DFT results

compound	symmetry	system	theory	remark	result
amorphous InGaZnO4	-	O atom (neighbours Ga at 1.93 Å (which has 6 O), In at 2.16 Å (5 O), In at 2.19 Å (5 O)), defect-free, quenched sample 4, 1 eV broadening, energy scale calibrated to ZnO's measured peak	r2SCAN with half a core hole	not checked against measurements; a learned potential made the glass	peak absorption cross section at the oxygen K edge (1st peak out of 3) 0.72 Mb; oxygen K-edge photoabsorption cross section at peak 2 of 3 1.00 Mb; O K-edge XANES peak cross-section (peak 3 of 3) 1.12 Mb
cobalt impurity at the CSL Σ5 (210)[001] symmetric tilt boundary in fcc copper	-	lowest-energy site, one solute atom per 0.86 nm²	r2SCAN	-	closest Co-Cu separation at the solute atom 2.46 Å; Bader partial charge of the Co impurity atom 0.24 e; on-site moment of the Co solute by Hirshfeld population analysis 1.89 μB; Voronoi polyhedral volume of the Co solute atom 12.6 Å3
wurtzite AlN	P63mc	Hf on Al's site, in its lowest form at each charge	r2SCAN	not checked against measurements	relaxation volume for q = +1, EF at the VBM 8.0 Å3; relaxation volume of the defect with charge +1, electron chemical potential at the CBM 14.7 Å3; slope of defect formation energy vs. (001) biaxial tensile strain, charge state +1, Fermi level at VBM -106 meV/%; strain derivative of the defect formation energy under uniaxial tension along [100], charge state +1, Fermi level at the VBM -38 meV/%
P42/nmc-phase ZrO2 whose cation sites are 6.25% Gd and whose anion sites are 3.12% F	-	no applied stress, one SQS realization with cell contents Zr30Gd2O62F2	r2SCAN	the same calculation in r2SCAN+rVV10 missed its lab check	energy referenced to the polar Pca21 structure 27.6 meV per formula unit
magnesium–tungsten neutral-atom pair in isolation	-	state: lowest found, ratio: interaction energy / unscreened nuclear repulsion energy	scalar-relativistic r2SCAN	not checked against measurements	screening function χ at an internuclear separation of 0.25 Å 0.165; screening function χ at an internuclear separation of 0.3 Å 0.126; screening function χ at an internuclear separation of 0.35 Å 0.0977; screening function χ at an internuclear separation of 0.4 Å 0.0776; screening function χ at an internuclear separation of 0.45 Å 0.0624; screening function χ at an internuclear separation of 0.5 Å 0.0504
non-crystalline In–Ga–Zn oxide with [In]:[Ga]:[Zn] = 1:3:2	-	Zn atom (bonded to 4 O at 1.87 to 2.04 Å), defect-free quenched configuration #5	r2SCAN	such values missed their lab check; a learned potential made the glass	electric quadrupole interaction constant C_Q(⁶⁷Zn) 26.3 MHz; electric field gradient asymmetry parameter 0.43
interstitial N at the coincidence interface of NiAl(110) with Ta-terminated WC-type TaN(0001)	-	area per solute 1.51 nm², supercell with 13:20 surface cells, rotation angle 16.1°, in-plane strains in TaN of 1.5% and -0.6%	r2SCAN	this method missed its lab check; an idealized interface, with no sites tried inside the TaN; the host has moments that may be an artifact; the conductor would break within itself first	free-surface minus interface segregation energy per solute atom (Rice-Wang, negative = embrittling), with the solute on the TaN fracture surface -1.54 eV; change in work of separation per unit area, solute on the TaN fracture surface -0.16 J m⁻²
HfZrO4	Pc	N on O's site, polar orthorhombic phase, Hf and Zr in alternate (001) planes, charge +3, on the O site with 2 Zr at 2.04 to 2.16 Å and 1 Hf at 2.13 Å, atom: O with 1 N at 1.45 Å, 2 Hf at 2.13 to 2.22 Å and 1 Zr at 2.58 Å, 1.4 Å from the defect	HSE06 ΔSCF on r2SCAN geometries	such values missed their lab check	O 1s XPS chemical shift vs. the equivalent site in the defect-free crystal 2.99 eV; O 1s core-level binding energy shift relative to the average over O sites in the perfect crystal 2.75 eV
monoclinic HfO2	P2_1/c	Hf-site Co, total magnetic moment 4 μB for q = +1 and 5 μB for q = 0, metastable configuration at q = +1	DD-r2SCAN + one-dimensional multiphonon theory with HSE06 coupling	the same atoms are lower as another defect; may be a broken-symmetry spin state; the carrier changes its orbital on the way; the host also self-traps holes; from an extrapolated curve; near or past the s-wave limit, so it only shows fast capture; such values missed their lab check badly, and real capture can be far faster	direct multiphonon hole capture cross-section at room temperature, charge state 0 5.2e-14 cm²
dissociative electron ionisation of an isolated InClBr molecule into InBr⁺, atomic chlorine and 2 outgoing electrons	-	-	CCSD(T)//ωB97X-D3(BJ)	not checked against measurements	thermochemical threshold at 0 K 11.09 eV
an isolated pair of neutral B and Kr atoms	-	lowest electronic state found, relative to the separate atoms	scalar-relativistic CCSD(T)	not checked against measurements	two-body interaction energy at 0.125 Å separation 8573.2 eV; two-body interaction energy at 0.15 Å separation 6186.0 eV; two-body interaction energy at 0.2 Å separation 3551.8 eV; two-body interaction energy at 0.25 Å separation 2268.3 eV; two-body interaction energy at 0.3 Å separation 1563.2 eV; two-body interaction energy at 0.35 Å separation 1106.8 eV
amorphous oxide of Ga and Zn in the atomic ratio 2:1	-	Zn atom (neighbours O at 1.82 and 1.97 Å; nearest metal Ga at 2.58 Å; 1.52 Å from the defect) with the most spin in its sphere at an O vacancy (charge +1; the missing O was bonded to 1 Ga and 2 Zn; nearest metals Zn at 1.5 Å, Ga at 2.0 Å, Zn at 2.8 Å, Ga at 3.0 Å and Zn at 3.1 Å)	LAK on r2SCAN geometries	not checked against measurements; a learned potential made the glass; the isotropic part lacks core polarization; this form is never the stable one in HSE06	isotropic value of the ⁶⁷Zn hyperfine A tensor 389 MHz; smallest-magnitude principal value of the ⁶⁷Zn hyperfine tensor 374 MHz; ⁶⁷Zn hyperfine principal value (intermediate in magnitude) 381 MHz; largest-magnitude principal component of the zinc-67 hyperfine interaction 412 MHz
process LiCl(g) + e⁻ → Li(g) + Cl⁺(g) + 2e⁻	-	-	CCSD(T)//ωB97X-D3(BJ)	not checked against measurements	thermochemical threshold at 0 K 17.69 eV
the aqueous reaction H2O2 + Si(OH)3(OSiH3) → Si(OH)3(OOH) + SiH3(OH)	-	undissociated molecules at 1 mol/L in pure water, no explicit solvent	DLPNO-CCSD(T)/CBS//B3LYP-D4 plus ωB97M-V/SMD solvation	checked against only a few measurements	Gibbs free energy of reaction at 25 °C 29.8 kJ/mol
aqueous cleavage of the Ti-N bond of Ti(NH2)3-NHTi(NH2)3 (a cluster model of a nitrogen-rich nitride of Ti) by HCl	-	3 additional explicit water molecules, 1 M preassociated etchant, direct pathway without adduct formation	ωB97M-V/SMD//B3LYP-D4	this method missed its lab check; includes the metal's uptake of water; the metal may hold too few waters; forms with a further bridge, which can be much lower, were left out	ΔE_elec of the reactant complex vs. separated reactants -373.8 kJ/mol; electronic energy of the transition state relative to the separated reactants (Ti-Cl forms and Ti-N breaks) -322.7 kJ/mol; electronic energy of the post-reaction complex with respect to the separated reactants -363.7 kJ/mol
gaseous MoSCl2	-	name: dichlorosulfidomolybdenum	ωB97M-V without VV10//ωB97X-D3(BJ)	not checked against measurements	isotropic static electronic polarizability 13.6 Å3
Ru(0001) with a quarter monolayer of atomic oxygen adsorbed at hcp hollows in a (2×2) arrangement	-	O atom (bonded to C and Si, and to Ru of the surface; one of 2 alike) of intact adsorbed Si(OEt)4, coverage 0.99 × 10¹⁴ cm⁻²	RPBE ΔSCF on r2SCAN+rVV10 geometries	not checked against measurements	core-level O 1s binding-energy shift (relative to O bonded to C and Si in gaseous Si(OEt)4, after adding the adsorbate-free surface's work function) -0.03 eV
gaseous MoOCl4	-	name: tetrachlorooxomolybdenum	binary-encounter-Bethe (BEB) theory on Hartree-Fock orbitals with an ωB97M-V threshold	not checked against measurements; Hartree-Fock's electronic state may differ from DFT's	⟨σ_ion v⟩ for Maxwellian electrons at kT_e = 2 eV 1.8e-16 m³/s; ⟨σ_ion v⟩ for Maxwellian electrons at kT_e = 3 eV 2e-15 m³/s; ⟨σ_ion v⟩ for Maxwellian electrons at kT_e = 5 eV 1.7e-14 m³/s; ⟨σ_ion v⟩ for Maxwellian electrons at kT_e = 10 eV 1e-13 m³/s
beta-N4Si3	-	N-site Se, N site with 3 Si ligands, mean bond length 1.73 Å, net spin moment 0 μB when the charge is +1 and 1 μB when it is 0, metastable geometry at charge +1	HSE06	one charge is never the lowest (negative U)	(+/0) level relative to the valence band maximum 3.91 eV; (+/0) level's depth below the conduction band minimum 1.85 eV
the second transition state in the aqueous cleavage of the Si-O bond of SiF3-OSi(OH)3 (a cluster model of SiO2) by HF with H3O⁺	-	3 further explicit waters, etchant at 1 mol/L, its parts already together, associative path; at this point: Si-O forms	ωB97M-V/SMD//B3LYP-D4	-	bond order (Wiberg) of the Si–O linkage to the departing fragment 0.62; IAO charge on the central Si atom 2.04 e; IAO-derived partial atomic charge on the O being displaced -1.03 e; Wiberg index for the partially formed Si-O bond 0.08
CW	P-6m2	free-standing 1.21 nm diameter [2-1-10] nanowire, 32 atoms per unit cell, composition W16C16	PBEsol + non-self-consistent spin-orbit coupling on rescaled r2SCAN geometries	functionals differ widely on its moments; its moments gain little, and may vanish with more k-points; run without spin, though it may be magnetic	density of states at the Fermi level 0.456 states/(eV atom)
Si nitride Si-N scission by HCl (SiF3-N(SiH3)2 cluster, aqueous phase)	-	3 more waters included explicitly, 1 mol dm⁻³ etchant with its components already associated, proceeds associatively, not by the lowest path found	DLPNO-CCSD(T)/CBS//B3LYP-D4 plus ωB97M-V/SMD solvation	this method missed its lab check; ωB97M-V's Si-N barriers are far below those from measured etch rates	activation free energy at 25 °C (largest rise from the reactants or any earlier minimum) 60.5 kJ/mol
W_2 cluster on H-terminated Si0.5Ge0.5(100)-(2×1) (one H per dimer atom)	-	best structure found, including reacted configurations	r2SCAN+rVV10	this method missed its lab check; it reacts with the surface, and a lower structure may well be missing	energy per atom to break the cluster up completely into isolated adatoms on the surface 1.38 eV; formation energy per atom relative to the bulk metal 2.84 eV; average binding energy per atom of the supported cluster, free-atom reference (positive = bound) 5.51 eV
self-trapped holes (a peroxide at charge +2) in amorphous In-Ga oxide (In:Ga = 1:1)	-	mean over sites at the top of the valence band	DD-PBE0	a learned potential made the glass; not checked against measurements, and a related check on crystals missed	(2+/0) level's depth below the conduction band minimum 2.01 eV; (2+/0) level relative to the valence band maximum 1.58 eV